Simulation summary

Calculations on Ba on the Cs site in Cs2Li2HfSe4 (No. 21) (1 out of 8) with PBEsol (remark: doubtful: the moment doesn't fit the electron count, so bands are partly filled on this k-mesh) yield a net spin moment of the cell of 0.554 μB and a largest spin moment on one atom of 0.084 μB. Calculations on Te on the Br site in RbMgSbBr6 (No. 149) (dopant: Te, 16.7%) with PBEsol (remark: doubtful: the k-mesh, or the interpolation on it, may be too coarse) yield a net spin moment of the cell of 0.500 μB and a largest spin moment on one atom of 0.220 μB. Calculations on neutral Zn on the Al site (site 2 of 2) in ZnAl4O7 (No. 15) (48-site supercell) with PBEsol (remark: doubtful: the cell isn't fully relaxed) yield a net spin moment of the cell of 1 μB and a largest spin moment on one atom of 0.202 μB. Calculations on Sb on the Mg site in beta-NaFeO2-type MgSiN2 (dopant: Sb, 25%) with HSE06 yield a net spin moment of the cell of 1 μB. With PBEsol, we obtain for W on the In site (site 1 of 2) in bixbyite In2O3 (No. 206) (1 out of 16) (remark: doubtful: the moment doesn't fit the electron count, so bands are partly filled on this k-mesh) a net spin moment of the cell of 1.593 μB and a largest spin moment on one atom of 0.752 μB. With r²SCAN, we obtain for Bi on the Pb site in Pb3Zn3V2TeO14 (No. 150) (1 out of 6) a net spin moment of the cell of 1 μB and a largest spin moment on one atom of 0.360 μB. With TASK, we obtain for Sr on the K site (6-fold site) in K3NO3 (No. 108) (dopant: Sr, 16.7%) a net spin moment of the cell of 1.004 μB and a largest spin moment on one atom of 0.263 μB. Calculations on a neutral Zn vacancy in Fr4ZnP2 (No. 166) (28-site supercell) with r²SCAN yield a net spin moment of the cell of 2 μB. Calculations on Sb on the Ge site in alpha-cristobalite GeO2 (No. 92) (1 out of 8) with r²SCAN yield a net spin moment of the cell of 1 μB and a largest spin moment on one atom of 0.224 μB. Calculations on N on the O site in K2RuO2F4 (No. 12) (1 out of 8) with LDA yield a net spin moment of the cell of 1 μB and a largest spin moment on one atom of 0.496 μB. With r²SCAN, we obtain for neutral Zn on the Te site in CdZn3Se3Te (No. 160) (32-site supercell) a net spin moment of the cell of 2 μB and a largest spin moment on one atom of 0.236 μB. With r²SCAN, we obtain for P substituting for O in KTaO3 (Pm-3m) (1 in 24) a net spin moment of the cell of 1 μB and a largest spin moment on one atom of 0.485 μB. Calculations on a neutral O vacancy (next to 1 Co and 1 Te) in Ba2La2CoTe2O12 (R-3) (38-atom cell) with PBEsol yield a net spin moment of the cell of 6 μB and a largest spin moment on one atom of 2.451 μB. With r²SCAN, we obtain for Br on the Cl site (next to 1 V) in K2VCl3F (No. 71) (1 out of 15) (remark: not the ground state) a net spin moment of the cell of 15 μB and a largest spin moment on one atom of 2.376 μB. With r²SCAN+rVV10, we obtain for Br on the Mg site in MgC2 (No. 136) (1 out of 16) a net spin moment of the cell of 1 μB and a largest spin moment on one atom of 0.309 μB. Calculations on a neutral Sr vacancy in Sr3Ca3As4P2 (No. 189) (36-site supercell) with r²SCAN (remark: doubtful: the moment doesn't fit the electron count, so bands are partly filled on this k-mesh) yield a net spin moment of the cell of 0.517 μB and a largest spin moment on one atom of 0.108 μB. Calculations on As on the C site in H3Sn2PCO3Cl2 (No. 2) (1 out of 4) with r²SCAN+rVV10 yield a net spin moment of the cell of 1 μB and a largest spin moment on one atom of 0.163 μB. Calculations on Zn on the In site in InAl4BAs6 (No. 156) (1 out of 4) with PBE0-1/3 (remark: doubtful: the k-mesh, or the interpolation on it, may be too coarse) yield a net spin moment of the cell of 0.000 μB and a largest spin moment on one atom of 0.000 μB. Calculations on neutral Al on the As site (site 1 of 4) in InAl5P2As4 (No. 1) (24-site supercell) with MS0 (remark: doubtful: the moment doesn't fit the electron count, so bands are partly filled on this k-mesh) yield a net spin moment of the cell of 1.329 μB and a largest spin moment on one atom of 0.115 μB. Calculations on Bi on the Ge site in spinel Mg2GeO4 (1 out of 8) with r²SCAN yield a net spin moment of the cell of 1 μB and a largest spin moment on one atom of 0.181 μB. With r²SCAN0, we obtain for Ba on the Cs site (next to 6 H) in Cs3H2Br (No. 164) (1 out of 12) (remark: doubtful) a net spin moment of the cell of 0.000 μB and a largest spin moment on one atom of 0.000 μB. Calculations on Pb on the Tl site in KTlI2 (No. 166) (1 out of 7) with LDA (remark: doubtful: the moment doesn't fit the electron count, so bands are partly filled on this k-mesh) yield a net spin moment of the cell of 0.500 μB and a largest spin moment on one atom of 0.352 μB. With r²SCAN+D3(BJ), we obtain for P on the O site (site 1 of 4) in vesignieite BaH2Cu3V2O10 (No. 12) (1 out of 20) (remark: not the ground state) a net spin moment of the cell of 3 μB and a largest spin moment on one atom of 0.699 μB. With r²SCAN+D3(BJ), we obtain for As on the O site (3-fold site) in orthorhombic CuGeO3 (1 out of 18) (remark: not the ground state; doubtful: the moment doesn't fit the electron count, so bands are partly filled on this k-mesh) a net spin moment of the cell of 4.517 μB and a largest spin moment on one atom of 0.717 μB.